vdW-DF3-opt1 run on Sn4GeS5Se5 (Cm) finished: calculated electronic band gap = 0.59 eV
WC run on Zr2AuAg (P4/mmm) finished: calculated electronic band gap = 0.00 eV
HISS+SOC run on SrCo2N2 (I4/mcm), (100) surface, 12.0 Å film finished: calculated electronic band gap = 0.81 eV
HSE06 hybrid DFT run on ZB InP, (1 1 0) face, 18.7 Å thick layer finished: calculated electronic band gap = 1.66 eV; vs expt.: bulk InP (cubic (-43m), F-43m): band gap = 1.35 eV
PBEsol+SOC run on CoNi (C2/m), (0 0 1) face, 3.8 Å thick layer finished: calculated electronic band gap = 0.00 eV
HISS run on NbMn₄P₂ (P4₂/mnm), (0 0 1) face, 5.4 Å thick layer finished: calculated electronic band gap = 0.00 eV
HSE06 hybrid DFT run on BaPtPdAl₂ (Cmme) finished: calculated electronic band gap = 0.00 eV
GW (G₀W₀@r2SCAN) run on Mg₂Ge₃O₈ (C2/m) finished: calculated electronic band gap = 6.19 eV
PBEsol+D3(BJ) run on ordered CsNaSe₀.₅Te₀.₅ (P4mm) finished: calculated electronic band gap = 2.01 eV
HISS run on HgInPSe (R3m), (11-20) face, 8.4 Å thick layer finished: calculated electronic band gap = 2.00 eV
r2SCAN+SOC run on HfTiMoCu (P4mm), (1 1 0) face, 9.1 Å thick layer finished: calculated electronic band gap = 0.00 eV
HSE06 hybrid DFT run on GeTe (R-3m) finished: calculated electronic band gap = 0.00 eV; vs expt.: GeTe (amorphous): optical gap = 0.52 eV (298 K, photon energy where absorption coefficient is 100 cm-1)
HSE06+D3(BJ) run on TaMoSe4 (Pm) finished: calculated electronic band gap = 0.00 eV
HSE06 hybrid DFT run on ordered Hf₀.₇₅Zr₀.₂₅Fe (P4/mmm), (1 1 0) face, 4.4 Å thick layer finished: calculated electronic band gap = 0.00 eV
PBEsol+DMFT run on Fe2Pd6Ag (C2/m), (001) surface, 7.6 Å film finished: calculated electronic band gap = 0.00 eV
r2SCAN meta-GGA run on CuPtF₆ (R-3), (10-10) face, 5.8 Å thick layer finished: calculated electronic band gap = 0.15 eV